Calculated properties

Q: What does r²SCAN give for Nb4Ni (Fmmm) (under 12 GPa)?
A: The lattice constant a is 3.349 Å, the lattice constant b is 4.231 Å, the lattice constant c is 21.91 Å, the density is 9.206 g/cm³, the mean distance to the nearest neighbour is 2.603 Å and the shortest distance from Ni to its first shell of neighbours is 2.540 Å.

Q: What does r²SCAN give for Pb2SSe3Zn2 (R3m)?
A: The calculated smallest direct gap is 1.338 eV.

Q: What does PET-OMat-S (machine-learned potential) give for B2CoNi (Amm2) (remark: without LO-TO splitting)?
A: The top optical phonon is 724 cm⁻¹.

Task: estimate the optB86b-vdW result for CsIrSe2 (P-3m1).
Answer: calculated band gap 0.99 eV